Simulation summary

Compound; Space group; Method; Remark; Highest optical phonon frequency at Γ [cm^-1]; measured
tetragonal K2MgH2F2; I4/mmm, tetragonal; PBEsol; without LO-TO splitting; 1056; -
Co2Cu3; Immm; PET-OMat-S (machine-learned potential); without LO-TO splitting; 263; -
tetragonal BiSi2TaO8; I-4m2, tetragonal; MACE-MPA-0 (machine-learned potential); without LO-TO splitting; 996; -
orthorhombic Al3P2As; Pmn21, orthorhombic; PBE; without LO-TO splitting; 441; -
tetragonal MnFeGe4; I422, tetragonal; MACE-MPA-0 (machine-learned potential); without LO-TO splitting; 201; -
monoclinic Hf4CN3; C2/m, monoclinic; PET-OMat-S (machine-learned potential); without LO-TO splitting; 617; -
monoclinic Sb4SeTe5; Cm, monoclinic; PBE; without LO-TO splitting; 170; -
YNbO4; P2/c; MACE-MPA-0 (machine-learned potential); without LO-TO splitting; 756; YNbO4 (M fergusonite (monoclinic), C2/c): highest zone-centre phonon 832 cm⁻¹ (Raman-active modes only, Raman spectroscopy)
rhombohedral CoAgAl4; R-3m, rhombohedral; PBE; without LO-TO splitting; 330; -
monoclinic Fe2Co5; C2/m, monoclinic; EAM (force field); without LO-TO splitting; 299; -
orthorhombic GaAl2AsSb2; Imm2, orthorhombic; PET-MAD-S 1.6 (machine-learned potential); without LO-TO splitting; 342; -
trigonal InAlPSb; P3m1, trigonal; PBE; without LO-TO splitting; 321; -